(Mg, F) co-doped anatase TiO2 (1 Mg_Ti + 2 F_O in 16 f.u.), lowest arrangement found, stress-free, space group C2, the ideal anatase cell's axes a ≤ b, single domain at 0 K and fixed strain by DFT (LDA) (remark: the same calculation in r2SCAN+rVV10 missed its lab check) → mean static permittivity 41.9, static permittivity along a 50.9, static permittivity along b 50.9, static permittivity along c 23.9
P42/nmc tetragonal Hf0.5Zr0.5O2, Mg on 6.25% of cation sites, compensating O vacancies on 3.12% of O sites, clamped to the polar phase's (001) plane at 0% biaxial strain, in its own lowest orientation, one quasi-random Hf15Zr15Mg2O62 cell by DFT (PBEsol) (remark: the same calculation in r2SCAN+rVV10 missed its lab check; the tetragonal cell is distorted, and is tetragonal only on average) → mean static permittivity (at fixed strain) 35.8, static permittivity normal to the film (at fixed strain, with its fourfold axis in the film's plane) 41.8, lowest principal static permittivity (at fixed strain) 21.5, middle principal static permittivity (at fixed strain) 40.6, highest principal static permittivity (at fixed strain) 45.5
Ce-alloyed polar Pca2₁ HfO2 with Ce on 6.25% of cation sites, (001) film at -2% biaxial strain, one quasi-random Hf30Ce2O64 cell by DFT (PBEsol) (remark: not checked against measurements) → mean static permittivity (at fixed strain) 22.0, static permittivity normal to the film (at fixed strain) 23.1, mean optical permittivity 5.33, static permittivity along the long axis a (at fixed strain) 19.5, static permittivity along b (at fixed strain) 23.4, static permittivity along the polar axis c (at fixed strain) 23.1
P42/nmc tetragonal Hf0.5Zr0.5O2, Ca on 3.12% of cation sites, compensating O vacancies on 1.56% of O sites, clamped to the polar phase's (111) plane at 0% biaxial strain, in its own lowest orientation, one quasi-random Zr16Hf15CaO63 cell by DFT (PBEsol) (remark: the same calculation in r2SCAN+rVV10 missed its lab check; functionals disagree widely) → mean static permittivity (at fixed strain) 63.4, static permittivity normal to the film (at fixed strain, with its fourfold axis at about 55° to the film's normal) 77.6, lowest principal static permittivity (at fixed strain) 20.7, middle principal static permittivity (at fixed strain) 64.4, highest principal static permittivity (at fixed strain) 105.0
perovskite-phase SrTiO3, (110) film clamped to the lattice of BaSnO3, space group Cc, pseudocubic axes a ≤ b, single domain at 0 K and fixed strain by r2SCAN+rVV10 with PBEsol's Born charges and ε∞ (remark: this method missed its lab check; the cell is polar, so this may be a frozen ferroelectric's response; omits the quantum motion that keeps real SrTiO3 non-polar) → mean static permittivity 43.8, static permittivity normal to the film 39.1, static permittivity along a 47.5, static permittivity along b 47.5, static permittivity along c 36.6
tetragonal (P42/nmc) HfO2 with La on 6.25% of the cation sites, Si on 3.12% of the cation sites and compensating vacancies on 1.56% of the O sites, stress-free, one quasi-random Hf29La2SiO63 cell by DFT (LDA) (remark: the same calculation in r2SCAN+rVV10 missed its lab check; the tetragonal cell is distorted, and is tetragonal only on average; the cell is held, and may deform if free; linear only in small fields; functionals disagree widely) → mean static permittivity (at fixed strain) 33.0, lowest principal static permittivity (at fixed strain) 26.1, middle principal static permittivity (at fixed strain) 28.9, highest principal static permittivity (at fixed strain) 43.9
yttrium and gallium co-doped monoclinic Hf0.5Zr0.5O2 (P21/c) on 3.12% and 3.12% of cation sites respectively, with 1.56% of O sites vacant for charge compensation, stress-free, one quasi-random Hf15Zr15YGaO63 cell by hybrid DFT (HSE06) → mean static permittivity (at fixed strain) 18.1, lowest principal static permittivity (at fixed strain) 15.9, middle principal static permittivity (at fixed strain) 18.6, highest principal static permittivity (at fixed strain) 19.8
t-ZrO2 (P42/nmc), clamped to the polar phase's (101) plane at -2% biaxial strain, in its own lowest orientation by r2SCAN+rVV10 (remark: this method missed its lab check) → mean static permittivity (at fixed strain) 38.2, static permittivity normal to the film (at fixed strain, with its fourfold axis at about 45° to the film's normal) 38.2, lowest principal static permittivity (at fixed strain) 17.9, middle principal static permittivity (at fixed strain) 43.6, highest principal static permittivity (at fixed strain) 53.3